According to PBEsol on HSE06 geometries, the Re(Si) defect in c-Si (net charge +1, total spin 1, approximate point group Td) (remark: another electronic state than HSE06's; not a gapped ground state in this method) has a net unpaired spin on all rhenium atoms combined of 0.42 electrons and a net unpaired spin on all silicon atoms combined of 1.57 electrons.